HSE06//r2SCAN+rVV10 predicts that the removal of one surface atom as SiF(g) on Si(100) 2×1 with both atoms of every dimer bearing one H, and F in place of 1.7 H per nm² (1.18 nm² surface cell) (remark: not checked against measurements; an upper bound) has an E_removal (easiest site found, any ligands from the surface) of 6.16 eV.
r2SCAN+rVV10 gives the removal of one surface atom as Al(g) on O adsorbed on clean Al(100), coverage 0.8 nm⁻² (1.27 nm² surface cell) (remark: not checked against measurements; a rebuilt layer, which a real surface needn't reach; an upper bound) an E_removal (easiest site found, any ligands from the surface) of 4.23 eV.
HSE06//r2SCAN+rVV10 gives the removal of one surface atom as SiF4(g) on initially bare Si0.5Ge0.5(100), with buckled dimers (p(2×2)), after adsorbing 8.2 F per nm² (1.23 nm² cell) (remark: not checked against measurements; a rebuilt layer, which a real surface needn't reach; an upper bound; one random arrangement of the alloy) an E_removal (easiest site found, any ligands from the surface) of 1.45 eV.
rev-vdW-DF2//r2SCAN+rVV10 predicts that the removal of one surface atom as CuF(g) on F adsorbed on clean Cu(110), coverage 5.6 nm⁻² (0.72 nm² surface cell) (remark: not checked against measurements; an upper bound) has an E_removal (easiest site found, any ligands from the surface) of 3.61 eV.